DFT results

1. rhombohedral HgHfF6 (R-3): r2SCAN meta-GGA ρ_calc 6.30 g/cm^3, decomposition energy ΔEd (compound minus competing phases) 44 meV atom⁻¹, cohesive energy of the solid 4.62 eV per atom
2. triclinic Mg2AsI6Br (P-1): an independent-particle absorption spectrum (r²SCAN, shifted to HSE06's gap) theoretical absorption onset offset E_onset − Eg 0.07 eV, birefringence at a wavelength of 589 nm 0.160, n at 589 nm 2.02
3. tetragonal LiTiWO4 (P4_122): r²SCAN+U with independent particles and r²SCAN+U's gap, where absorption reaches 1 per μm (remark: by direct transitions alone, 0.02 eV above the indirect gap) photon energy at which the absorption coefficient reaches 1 μm⁻¹ 1.77 eV
4. rhombohedral MnNi4Ga2Al (R-3m): r2SCAN meta-GGA incompressibility 171 GPa